Simulation summary

am-InGaZnO$_4$, O atom (bonded to 3 In and 1 Ga; 3.81 Å from the defect) at interstitial H (charge -1; as H on metal; nearest metals Zn at 1.7 Å, In at 1.9 Å, Zn at 2.4 Å, In at 3.1 Å and Ga at 3.5 Å)
functional: LAK on r2SCAN geometries
remark: such values missed their lab check; a learned potential made the glass; usually not the lowest form at this charge
quadrupole coupling C_Q of ¹⁷O: 2.15 MHz

amorphous In-Ga-Zn oxide (In:Ga:Zn = 1:4:1), O atom (bonded to 2 Ga and 1 Zn; 3.73 Å from the defect) at an O vacancy (charge 0; the missing O was bonded to 1 In and 1 Ga; nearest metals Ga at 1.6 Å, In at 1.7 Å, Ga at 2.8 Å, Zn at 3.0 Å and Ga at 3.7 Å)
functional: HSE06 on r2SCAN geometries
remark: such values missed their lab check; a learned potential made the glass
quadrupole coupling C_Q of ¹⁷O: 5.02 MHz

amorphous mixed oxide of indium, gallium and zinc in the atomic proportions 1:3:2, O atom (bonded to 2 Ga and 1 Zn; 2.57 Å from the defect) at an O vacancy holding one H (charge +1; as H on metal; the missing O was bonded to 2 In, 1 Ga and 1 Zn; nearest metals Ga at 1.7 Å, In at 2.1 Å, In at 2.6 Å, Zn at 2.6 Å and Ga at 3.7 Å)
functional: r²SCAN
remark: such values missed their lab check; a learned potential made the glass
quadrupole coupling C_Q of ¹⁷O: 4.40 MHz
field-gradient asymmetry η: 0.35

a-InZnO (In:Zn = 2:1), O atom (bonded to 3 In and 1 Zn; 3.61 Å from the defect) at interstitial H (charge -1; as H on metal; nearest metals Zn at 1.6 Å, In at 2.1 Å, In at 3.1 Å, In at 3.6 Å and Zn at 3.6 Å)
functional: HSE06 on r2SCAN geometries
remark: such values missed their lab check; a learned potential made the glass; usually not the lowest form at this charge
quadrupole coupling C_Q of ¹⁷O: 3.59 MHz

a-InGaO (In:Ga = 1:1), O atom (bonded to 2 In and 1 Ga; 2.99 Å from the defect) at an O vacancy (charge +2; the missing O was bonded to 1 In and 2 Ga; nearest metals Ga at 1.7 Å, Ga at 1.8 Å, In at 2.1 Å, Ga at 3.0 Å and Ga at 3.2 Å)
functional: HSE06 on r2SCAN geometries
remark: such values missed their lab check; a learned potential made the glass
quadrupole coupling C_Q of ¹⁷O: 5.55 MHz

amorphous mixed oxide of indium, gallium and zinc in the atomic proportions 2:1:2, O atom (bonded to 1 In and 2 Zn; to 2 In and 1 Zn without the defect; 3.91 Å from the defect) at an O vacancy holding one H (charge -1; as H on metal; the missing O was bonded to 1 In, 1 Ga and 1 Zn; nearest metals Ga at 1.8 Å, Zn at 2.0 Å, In at 2.5 Å, Zn at 3.0 Å and Zn at 3.3 Å)
functional: HSE06 on r2SCAN geometries
remark: such values missed their lab check; a learned potential made the glass; it may ionize in a larger cell; metals trap two of the electrons, and in HSE06 such forms are almost never as stable as charge +1; includes a lasting rearrangement of the glass
quadrupole coupling C_Q of ¹⁷O: 3.92 MHz

a-GaZnO (Ga:Zn = 2:1), O atom (bonded to 3 Ga at 1.85 to 2.00 Å), sample 2, generated by quenching, no defect introduced
functional: HSE06 on r2SCAN geometries
remark: such values missed their lab check; a learned potential made the glass
quadrupole coupling C_Q of ¹⁷O: 4.98 MHz

amorphous Ga2O3, O atom (bonded to 3 Ga; 3.45 Å from the defect) (the lower in coupling of 2 such) at an O vacancy holding one H (charge -1; as H on metal; the missing O was bonded to 4 Ga; nearest metals Ga at 1.2 Å, Ga at 1.5 Å, Ga at 3.2 Å, Ga at 3.4 Å and Ga at 3.4 Å)
functional: LAK on r2SCAN geometries
remark: such values missed their lab check; a learned potential made the glass; metals trap two of the electrons, and in HSE06 such forms are almost never as stable as charge +1
quadrupole coupling C_Q of ¹⁷O: 3.92 MHz

amorphous mixed oxide of indium, gallium and zinc in the atomic proportions 1:3:6, O atom (bonded to 1 In, 1 Ga and 2 Zn; 3.08 Å from the defect) at interstitial H (charge -1; as a hydroxyl; nearest metals Zn at 2.4 Å, Zn at 2.7 Å, In at 2.7 Å, In at 2.7 Å and In at 2.8 Å)
functional: HSE06 on r2SCAN geometries
remark: such values missed their lab check; a learned potential made the glass; metals trap two of the electrons, and in HSE06 such forms are almost never as stable as charge +1; includes a lasting rearrangement of the glass
quadrupole coupling C_Q of ¹⁷O: -2.10 MHz

amorphous Ga-Zn oxide (Ga:Zn = 1:2), O atom (bonded to 2 Ga and 2 Zn; 3.36 Å from the defect) at an O vacancy holding two H (charge 0; as two H on metals; the missing O was bonded to 1 Ga and 3 Zn; nearest metals Zn at 1.6 Å, Ga at 1.9 Å, Zn at 1.9 Å, Zn at 3.0 Å and Zn at 3.2 Å)
functional: HSE06 on r2SCAN geometries
remark: such values missed their lab check; a learned potential made the glass
quadrupole coupling C_Q of ¹⁷O: 3.69 MHz

amorphous mixed oxide of indium, gallium and zinc in the atomic proportions 1:1:2, O atom (bonded to 1 Ga and 3 Zn; 3.89 Å from the defect) at interstitial H (charge -1; as H on metal; nearest metals Zn at 1.7 Å, In at 1.9 Å, Zn at 2.3 Å, Zn at 2.9 Å and Ga at 3.1 Å)
functional: HSE06 on r2SCAN geometries
remark: such values missed their lab check; a learned potential made the glass; usually not the lowest form at this charge; includes a lasting rearrangement of the glass
quadrupole coupling C_Q of ¹⁷O: -1.21 MHz

a-InZnO (In:Zn = 1:1), O atom (bonded to 3 Zn; to 4 Zn without the defect; 1.45 Å from the defect) at interstitial H (charge +1; as a hydroxyl; nearest metals Zn at 2.4 Å, In at 2.5 Å, Zn at 2.6 Å, In at 2.7 Å and Zn at 2.7 Å)
functional: LAK on r2SCAN geometries
remark: such values missed their lab check; a learned potential made the glass; includes a lasting rearrangement of the glass; the sign means little, as η is near 1
quadrupole coupling C_Q of ¹⁷O: 2.13 MHz